crystal & symmetry & method & result \\
\hline
GdURu2 & P4/mmm & r²SCAN & interband contribution to ε2 at 3 eV 24; interband contribution to ε2 at 5 eV 12 \\
In₃Ga₁₂Sn & P4/mmm, tetragonal & r²SCAN & interband contribution to ε2 at 0.5 eV 202; interband contribution to ε2 at 0.75 eV 110; interband contribution to ε2 at 1 eV 64; interband contribution to ε2 at 1.25 eV 56; interband contribution to ε2 at 1.5 eV 44; interband contribution to ε2 at 2 eV 23 \\
CuAuGa & P4₂/mmc, tetragonal & r²SCAN & interband contribution to ε2 at 3 eV 7.8; interband contribution to ε2 at 5 eV 4.9 \\
Zr₃Co₂IrGa₃ & P6̄2m, hexagonal & r²SCAN & interband contribution to ε2 at 3 eV 19; interband contribution to ε2 at 5 eV 12 \\
Mg₃Ir₃Cu₂B & P6̄2m, hexagonal & r²SCAN & interband contribution to ε2 at 3 eV 16; interband contribution to ε2 at 5 eV 6.9 \\
SrMg6Zn6 & Immm & r²SCAN & interband contribution to ε2 at 3 eV 7.1; interband contribution to ε2 at 5 eV 2.1 \\
Sr2NiPdGa4 & Amm2 & r²SCAN & interband contribution to ε2 at 3 eV 11; interband contribution to ε2 at 5 eV 4.9 \\
Li₂PdIn & F4̄3m, cubic & r²SCAN & interband contribution to ε2 at 3 eV 4.2; interband contribution to ε2 at 5 eV 6.1 \\
Mo₄SiB & P4/mcc, tetragonal & r²SCAN & interband contribution to ε2 at 3 eV 20; interband contribution to ε2 at 5 eV 13 \\
ScMg₃Zn₄ & I4/mmm, tetragonal & r²SCAN & interband contribution to ε2 at 0.5 eV 52; interband contribution to ε2 at 0.75 eV 60; interband contribution to ε2 at 1 eV 64; interband contribution to ε2 at 1.25 eV 38; interband contribution to ε2 at 1.5 eV 30; interband contribution to ε2 at 2 eV 20 \\
ZrCuAgIn & F4̄3m, cubic & r²SCAN & interband contribution to ε2 at 0.5 eV 1.5; interband contribution to ε2 at 0.75 eV 6.1; interband contribution to ε2 at 1 eV 11; interband contribution to ε2 at 1.25 eV 15; interband contribution to ε2 at 1.5 eV 19; interband contribution to ε2 at 2 eV 14 \\
HfZrTa₂Si₂ & I4mm, tetragonal & r²SCAN & interband contribution to ε2 at 0.5 eV 40; interband contribution to ε2 at 0.75 eV 30; interband contribution to ε2 at 1 eV 31; interband contribution to ε2 at 1.25 eV 29; interband contribution to ε2 at 1.5 eV 27; interband contribution to ε2 at 2 eV 21 \\
Y₂ZnIn₃ & P6₃/mmc, hexagonal & r²SCAN & interband contribution to ε2 at 0.5 eV 48; interband contribution to ε2 at 0.75 eV 30; interband contribution to ε2 at 1 eV 25; interband contribution to ε2 at 1.25 eV 25; interband contribution to ε2 at 1.5 eV 24; interband contribution to ε2 at 2 eV 22 \\
Ba₂Pt₃CuSn₄ & P4̄m2, tetragonal & r²SCAN & interband contribution to ε2 at 0.5 eV 59; interband contribution to ε2 at 0.75 eV 40; interband contribution to ε2 at 1 eV 28; interband contribution to ε2 at 1.25 eV 22; interband contribution to ε2 at 1.5 eV 21; interband contribution to ε2 at 2 eV 15 \\
RhIr₂Pt₂ & C2/m, monoclinic & r²SCAN & interband contribution to ε2 at 3 eV 15; interband contribution to ε2 at 5 eV 4.3 \\
YNi₃AuB & P6/mmm, hexagonal & r²SCAN & interband contribution to ε2 at 0.5 eV 48; interband contribution to ε2 at 0.75 eV 53; interband contribution to ε2 at 1 eV 47; interband contribution to ε2 at 1.25 eV 30; interband contribution to ε2 at 1.5 eV 22; interband contribution to ε2 at 2 eV 17 \\